Simulation summary

transition-state theory on optB88-vdW//r2SCAN+rVV10 run on non-crystalline HfO2 with 6.7 surface OH groups per square nanometer, reaction [C6H6N]* + Hf(OiPr)4 → OiPr* + [C6H6N]Hf(OiPr)3 (Hf(OiPr)4 = tetraisopropoxohafnium) at a full inhibitor layer of aniline (bound by aniline + OH* → C6H6N* + H2O; 4.2 per nm²), less one molecule per cell,, 1.19 nm² cell, gas at 10 Pa (remark: not checked against measurements; crowded by its periodic images; from a constrained structure, not a true saddle; in the adsorbed product the ligand only bridges to the surface; one patch of a glass that a learned potential made; the separated products may be too high; with estimated vibrations) finished: log10 of the site-normalized net reaction rate in s⁻¹ at 150 °C, with competing channels neglected = -0.5, log10 of the site-normalized net reaction rate in s⁻¹ at 250 °C, with competing channels neglected = -0.1, log10 of the site-normalized net reaction rate in s⁻¹ at 350 °C, with competing channels neglected = -0.9